Computed values

BEEF-vdW run on Ba2SrPt7B2 (space group C2/m), neutral B interstitial, 36-atom cell, from the pure elements (remark: doubtful: it includes the strain energy of another functional's geometry) finished: E_form = 1.73 eV
hybrid DFT (HSE06) run on Sn2Pt2S3Se5 (space group P3m1), neutral Sn interstitial, 48-atom cell, from the pure elements (remark: doubtful: it includes the strain energy of another functional's geometry) finished: E_form = 1.36 eV